Computed values

| crystal | symmetry | method | rigidity modulus [GPa] | Young's modulus [GPa] |
|---|---|---|---|---|
| ScIn3S6 | I41/amd | r²SCAN+rVV10 | 23 | 61 |